Compound	Space group	Case	Functional	Remark	Result
interstitial H in amorphous In2O3	-	180-atom sample no. 4	HSE06 + transition-state theory with r2SCAN prefactors	a learned potential made the glass; the activation energy is too high, to judge by measurements	log10(D [cm²/s]) (q = +1, T = 100 °C) -18.6; log10(D [cm²/s]) (q = +1, T = 200 °C) -14.9; log10(D [cm²/s]) (q = +1, T = 300 °C) -12.5; log10(D [cm²/s]) (q = +1, T = 400 °C) -10.8
w-AlN:(Mg,O) with Mg substituting 2.08% of cations and O substituting 2.08% of anions	-	zero stress, one Al₄₇MgN₄₇O SQS supercell, best unconstrained minimum-energy path found for switching 48 f.u.	PBEsol	not checked against measurements	energy barrier to polarisation reversal, ΔE_b 86.9 meV per formula unit
pristine (0001) facet of α-phase Al₂O₃	-	F atom (in C2H6FSi; bonded to Si, and to Al of the surface) of reacted SiMe3F (split into C2H6FSi (on Al and O) and CH3 (on Al)), surface coverage 0.73 nm⁻²	HSE06 ΔSCF on r2SCAN+rVV10 geometries	its lab check passed, but had no case like this; other products may be lower	F 1s BE (vs. E_vac of the adsorbate-free surface, one-point calibration to experiment) 692.67 eV
reaction Ti(N(CH3)2)2(NH2)Cl* → Ti(N(CH3)2)2(HCl)(NH)* on N/Ti-terminated TiN(100)	-	-	optB88-vdW//rev-vdW-DF2	the same calculation in rev-vdW-DF2 missed its lab check	intrinsic activation energy of the surface step, from the adsorbed reactant 2.55 eV
Cu(111) (clean surface)	-	surface Cu atom (bonded to 9 Cu, and to O of the adsorbate; 0.1 Å above the adsorbate-free surface's top heavy atom; one of 2 alike) beside the adsorbed product of the step MoO2Cl2 → MoO2Cl* + Cl*, surface coverage 1.14 nm⁻²	r2SCAN ΔSCF on r2SCAN+rVV10 geometries	its lab check passed, but had no case like this; the product may have lower forms	Cu 2p3/2 binding energy (referenced to the Fermi level, calibrated to one measured line) 932.68 eV; Cu 2p3/2 binding energy shift relative to the substrate peak -0.13 eV; initial-state contribution to the Cu 2p3/2 core-level shift relative to the substrate peak -0.03 eV; final-state contribution to the Cu 2p3/2 core-level shift relative to the substrate peak -0.10 eV
oxidation of the Si–H bond in the silicon cluster model Si(SiH₃)₂(OH)–H by aqueous H₂O₂	-	3 additional explicit water molecules, 1 M etchant, stepwise oxidation	PBE0-D3(BJ)/SMD//B3LYP-D4	this method missed its lab check	Gibbs free energy of activation ΔG‡ at 25 °C for the greatest climb from the reactants or any previously reached minimum 109.1 kJ/mol; log10 k (Eyring, per bond, k in s⁻¹, 25 °C, 1 M etchant) -6.3
CH₃CH(CH₂)CH₃* on Al-terminated θ-CuAl₂(001)	-	-	rev-vdW-DF2	-	nearest surface Al distance from adsorbate C 2.02 Å; longest intra-adsorbate C-C bond length 1.54 Å
wurtzite AlN:Hf with 6.25% cation-site substitution and 2.08% of cation sites vacant for charge compensation	-	zero pressure, single Al₄₄Hf₃N₄₈ SQS realization, uniform (no nucleation or domain walls) switching through the layered hexagonal structure	LDA	the same calculation in r2SCAN+rVV10 missed its lab check; real films switch at far lower fields	E_c,int from the path's maximum slope, forward direction 20.2 MV/cm; homogeneous-switching coercive field from the path's steepest slope, backward 20.1 MV/cm
a-GaZnO (Ga:Zn = 1:2)	-	H atom (of a hydroxyl; nearest O at 0.967 and 2.49 Å; its O has Zn at 1.89 Å (which has 4 O), Zn at 2.13 Å (6 O)) at interstitial H (charge -1; as a hydroxyl; nearest metals Ga at 2.3 Å, Zn at 2.3 Å, Zn at 2.4 Å, Zn at 2.6 Å and Zn at 2.7 Å)	LAK on r2SCAN geometries	such values missed their lab check, which had only other elements; a learned potential made the glass; metals trap two of the electrons, and in HSE06 such forms are almost never as stable as charge +1; includes a lasting rearrangement of the glass	C_Q (e²qQ/h) of ²H 0.294 MHz; quadrupole asymmetry parameter η 0.04
GaAs	F-43m, cubic	ordered alloy with zinc at a site fraction x = 1/8 on the gallium sublattice, neutral Ga₇ZnAs₈ supercell, space group F-43m, uniaxial tension along [111], all other stress components relaxed	r²SCAN	-	deformation energy ΔE at 15% strain in tension 157.3 meV per atom; deformation energy ΔE at 16.5% strain in tension 185.1 meV per atom; deformation energy ΔE at 17.5% strain in tension 202.5 meV per atom; deformation energy ΔE at 18.8% strain in tension 224.8 meV per atom; deformation energy ΔE at 20% strain in tension 242.5 meV per atom
rutile-based superlattice of TiO₂ and ZrO₂ layered parallel to the (001) plane	-	period of 2 + 2 cation planes, zero-stress cell, I-4 symmetry, axes of the ideal rutile cell with a ≤ b, single domain, constant strain, T = 0 K	LDA	the same calculation in r2SCAN+rVV10 missed its lab check; undoped rutile TiO2 comes out much too soft	k value normal to the layers between fields of ±1 MV/cm 60.0; field-induced out-of-plane polarization at 1 MV/cm 5.22 μC/cm2; energy storage density (ESD) for a cross-plane field of 1 MV/cm 2.62 J/cm³
C₂H₂* → 2 CH* on I-precovered Rh(111) (4.0 I/nm²)	-	supercell area of 1.01 nm²	harmonic transition-state theory on optB88-vdW//rev-vdW-DF2	the same calculation in rev-vdW-DF2 missed its lab check on clean surfaces' barriers; only an estimate, as no saddle converged	log10 of the rate constant of the forward reaction in s⁻¹ at 200 °C 7.1; log10 of the rate constant of the forward reaction in s⁻¹ at 300 °C 8.1; log10 of the rate constant of the forward reaction in s⁻¹ at 400 °C 8.8; log10 of the site-normalized backward rate constant in s⁻¹ at unit coverages, 300 °C 4.4
ZB InP	-	C dopant on a P site, defect charge -1, conc. 1E20 cm-3, temp. 300 K, relaxation-time approx., w/o free-carrier scattering	r2SCAN + T-matrix and Boltzmann transport	this method missed its lab check on dopants that give free carriers; the defect's scattering is probably a little low	phonon frequency at 50% cumulative lattice thermal conductivity 1.3 THz; phonon MFP at 50% thermal conductivity accumulation 620 nm
the reaction HCl* + O* → OH* + Cl* on Si-terminated NbSi2(10-12)	-	-	r2SCAN+rVV10//rev-vdW-DF2	the same calculation in rev-vdW-DF2 missed its lab check; the surface itself rearranges	activation energy E_a (reference: reactants adsorbed separately) 0.14 eV
bare W(110) slab	-	trichloro(cyclopentadienyl)hafnium adsorbed on a full inhibitor layer of acetylacetone (enol) (bound by Hacac → C5H7O2* + ½ H2; 2.7 per nm²), less one molecule per cell,, surface cell area 1.48 nm²	r2SCAN+rVV10	-	closest approach of the molecule's Cl to any surface W atom 2.50 Å; closest approach of the molecule's Hf to any surface W atom 2.90 Å; height of the precursor Hf atom above the topmost heavy atom of the undisturbed layer -0.9 Å; net charge of the adsorbed molecule by Bader charge analysis -0.71 e
bilayer of α-In2Se3-type In2S3 (fourfold side up) on α-In2Se3-type In2S3 (fourfold side down) sliding from AbBcA BcAaB to AbBcA CaBbC stacking	-	stacking order: bottom → top, anions: uppercase	LDA	not checked against measurements; a change to the β form may be easier than sliding	sliding barrier (out of AbBcA BcAaB stacking) 26.65 meV per unit cell; sliding barrier per area (out of AbBcA BcAaB stacking) 2.104 meV/Å²; sliding barrier (out of AbBcA CaBbC stacking) 19.03 meV per unit cell